Calculated properties

| crystal | space group | system | functional | remark | result |
|---|---|---|---|---|---|
| kesterite-type Cu₂ZnSiTe₄ | - | neutral V_Si defect, Si-rich | r2SCAN+rVV10 | - | defect formation energy 1.6 eV |
| Sn₂Te₅ | C2/m | - | r2SCAN meta-GGA | - | density 5.64 g/cm³; energy above competing phases 59 meV/atom; cohesive energy 2.64 eV/atom |
| TlMo3Te3 | P63/m | (11-20) surface | GGA-PBEsol | - | surface energy 0.2 J/m2 |
| MgPt5Ge | P4/mmm | - | r2SCAN meta-GGA | - | density 16.06 g/cm³; energy above competing phases 0 meV/atom; cohesive energy 5.40 eV/atom; states at Fermi level 0.60 per eV per atom |
| Cu₃PdO₆ | P2/m | - | r2SCAN meta-GGA | - | volume 10 Å³/atom |
| perovskite CaZrS3 | Pnma | neutral S vacancy, S-rich | r2SCAN meta-GGA | - | defect formation energy 3.6 eV |
| pyrite-type MgTe₂ | - | - | G0W0 with spin-orbit coupling | - | computed band gap 2.1 eV |
| ErIrP | I41md | - | r2SCAN meta-GGA | 4f moments left out | net moment 0.0 μB/atom |
| T2-MgAl₂C₂ | - | - | r2SCAN+rVV10 | - | energy of formation -0.2 eV/atom |
| ScGa(BO₃)₂ | R3̄ | - | r2SCAN meta-GGA | - | energy of formation -2.8 eV/atom |
| Ag₂GaAlS₄ | I4̄ | - | r2SCAN meta-GGA | - | energy of formation -0.8 eV/atom |
| BaAg2SnS4 | I-42m | - | r2SCAN+rVV10 | - | share of the equilibrium shape on {001} 24.7 % |
| RhTe₂(100) slab | Pa3̄ | - | r2SCAN+rVV10 | - | work function 4.6 eV |
| η-Ti₄Zn₂N | - | - | r2SCAN+rVV10 | - | energy of formation -0.7 eV/atom |
| NaLaMgTeO6 | P21/m | - | HSE06+D3 | - | computed least direct gap 5.15 eV; computed band gap with spin-orbit coupling 5.13 eV; density 5.82 g/cm³; energy above competing phases -21 meV/atom |
| Pt₂PdSi(112) slab | Cmcm | - | r2SCAN meta-GGA | - | work function 5.2 eV |
| Pd₂TlIn₂ | P3̄m1 | - | r2SCAN meta-GGA | - | volume 21 Å³/atom |
| FeCo₄Al(310) slab | C2/m | - | RPBE | - | adsorption energy of O by RPBE -0.442 eV |
| Ag₃ZrTe₄ | P4̄3m | - | r2SCAN+rVV10 | - | energy of formation -0.4 eV/atom |
| Sc2AsS | R-3m | - | GGA-PBEsol | - | bulk modulus 99 GPa |
| InTe₅ | Cm | Cᵢ defect | r2SCAN+rVV10 | - | binding energy of one added C atom -2.64 eV; volume that one added C atom takes up 42.6 Å³; change of the cell's net moment with one C atom added 0.00 μB |
| Pd6Ag3Te | P21/m | - | r2SCAN meta-GGA | - | bulk modulus 136 GPa |
| Ag₂BeSiS₄(010) slab | Pc | - | r2SCAN+rVV10 | - | semilocal ionisation energy 6.31 eV; semilocal electron affinity 3.46 eV |
| CuGeAsTe | R3m | - | r2SCAN+rVV10 | - | energy of formation 0.0 eV/atom |